Computed values

Al5BN3As3 in P3m1, P substituting for N (site 1 of 3), 1 in 12 / DFT-r2SCAN / substitution energy 1.11 eV
stannite-type Cu₂ZnGeTe₄, platinum on the zinc site, sublattice concentration 1/4 / WC (remark: doubtful: it includes the strain energy of another functional's geometry) / substitution energy 0.97 eV
orthorhombic La₂Cu₃AuAs₄ in #21, antimony on the arsenic site (site 3 of 3), sublattice concentration 1/12 / PET-MAD-S 1.6 (machine-learned potential) / substitution energy 0.25 eV
ZrCuGeAs in P4/nmm, Ni substituting for Cu, 1 in 8 / DFT-HSE06 / substitution energy -0.45 eV
Ti12ZnGa3 in P4/mmm, In substituting for Ga (site 2 of 2), 1 in 6 / BEEF-vdW (remark: doubtful: it includes the strain energy of another functional's geometry) / substitution energy 0.98 eV
tetragonal BaCrS₂ in #129, lanthanum on the barium site, sublattice concentration 1/8 / PET-OMat-S (machine-learned potential) / substitution energy 0.24 eV
Y3Sc5N8 in C2/m, C substituting for N (site 1 of 4), 1 in 16 / DFT-r2SCAN / substitution energy 4.15 eV
D022 TiAl₃, molybdenum on the aluminum site (site 2 of 2), sublattice concentration 1/27 / DFT-PBEsol / substitution energy 1.35 eV
tetragonal ScIrAu₂ in #123, titanium on the scandium site, sublattice concentration 1/8 / DFT-HSE06 / substitution energy 1.37 eV
monoclinic Cd₄Hg₃Te₇ in #5, vanadium on the cadmium site (site 3 of 4), sublattice concentration 1/8 / r2SCAN+D3(BJ)-ATM / substitution energy 0.90 eV
monoclinic LaTi₃O₇ in #11, chlorine on the oxygen site (site 5 of 7), sublattice concentration 1/28 / mBEEF (remark: doubtful: it includes the strain energy of another functional's geometry) / substitution energy 4.49 eV
monoclinic Sr₃Au₄Al₂ in #12, platinum on the gold site (3-fold site), sublattice concentration 1/12 / r2SCAN+D3(BJ)+SOC (remark: doubtful: it includes the strain energy of another functional's geometry) / substitution energy -0.51 eV